Calculated properties

orthorhombic Sb2Se5 [Fdd2] by HSE06 (remark: doubtful: it includes the strain energy of another functional's geometry) -> energy of formation -0.11 eV/atom
trigonal Cs2CaMnBr6 [P-3m1] by r²SCAN+rVV10 -> energy of formation -2.12 eV/atom
CaYPd2 [P4/mmm] by PET-OMat-S (machine-learned potential) -> energy of formation -0.81 eV/atom
monoclinic AlBiS2 [C2/c] by PBEsol -> energy of formation -0.82 eV/atom
tetragonal LiBaOH [P4/nmm] by mBEEF -> energy of formation -1.70 eV/atom
tetragonal Ti3Mo2Ni [P4/mmm] by TPSS -> energy of formation -0.19 eV/atom
monoclinic InGa2Al3As4Sb2 [Cm] by HSE06 -> energy of formation -0.39 eV/atom
rhombohedral Ti2GeN [R-3m] by r²SCAN -> energy of formation -1.22 eV/atom
Zr2AuGa [P4/mmm] by PET-OMat-S (machine-learned potential) -> energy of formation -0.55 eV/atom
monoclinic Ga2Al2P3Sb [C2] by PET-OMAD-S (machine-learned potential) -> energy of formation -0.36 eV/atom
Mg2Cu3S4Te [R3m] by HSE06 -> energy of formation -0.46 eV/atom
orthorhombic NaTlSSe [I2_12_12_1] by PET-OMAD-S (machine-learned potential) -> energy of formation -0.53 eV/atom